Calculations on the Nb-V-Co compound NbV₄Co (F4̄3m, cubic) with optPBE-vdW yield a total magnetic moment per atom of 0.27 Bohr magnetons per atom.
Calculations on TiTa₂Se₄ (titanium tantalum selenide) (C2/m, monoclinic) with r²SCAN yield a total magnetic moment per atom of 0.19 Bohr magnetons per atom.
Calculations on Al₂FeVMn₂Ti₂ (P4̄m2, tetragonal) with HLE17 (remark: doubtful) yield a total magnetic moment per atom of 0.99 Bohr magnetons per atom.
Calculations on MnV5B8 (C2) (-1.5% biaxial strain in the (100) plane) with HSE06 yield a total magnetic moment per atom of 0.21 Bohr magnetons per atom.
With LDA, we obtain for VTe₂ (vanadium(IV) telluride) (P6₃mc, hexagonal) a total magnetic moment per atom of 0.33 Bohr magnetons per atom.
Calculations on Rb2CuMnCl6 (P-3m1) with HSE06 (remark: doubtful) yield a total magnetic moment per atom of 0.40 Bohr magnetons per atom.
Calculations on the Fe-Co-Pt-Ni compound Fe₂CoPt₂Ni₃ (Pmmm, orthorhombic) with r²SCAN yield a total magnetic moment per atom of 1.40 Bohr magnetons per atom.
With optPBE-vdW, we obtain for the Co-Au-In-Sn compound CoAu₃In₃Sn (Pmm2, orthorhombic) (spins ferromagnetic) a total magnetic moment per atom of 0.08 Bohr magnetons per atom.